Calculated properties

| crystal | system | method | remark | stable charge with the Fermi level at the VBM of amorphous InGaZnO4 [e] | stable charge with the Fermi level at the CBM of amorphous InGaZnO4 [e] |
|---|---|---|---|---|---|
| carbon substituting for oxygen near the interface of amorphous SiO₂ on amorphous InGaZnO₄, model 2 | depth in a-InGaZnO₄ = 2.0 Å, relative to interface 1 | HISS | one site in one model; shallow levels aren't counted; includes a wider rearrangement of the stack | 4 | 0.00 |
| an O vacancy with added N near the interface of amorphous Al2O3 on amorphous InGaZnO4 | 6.4 Å into the amorphous InGaZnO4 from interface 1 | r²SCAN | one site in one model; shallow levels aren't counted; includes a wider rearrangement of the stack | 3 | -1 |